Tl3GaS3 [No. 2] was studied in G0W0 with the Wannier-Mott model (from r²SCAN), where its lowest G₀W₀-BSE excitation energy at Q = 0 equals 2.26 eV.
β-GaAlO3 was studied in G0W0 with the Bethe-Salpeter equation (from r²SCAN), where its lowest G₀W₀-BSE excitation energy at Q = 0 equals 5.93 eV and its calculated exciton binding energy included in the optical gap equals 0.41 eV.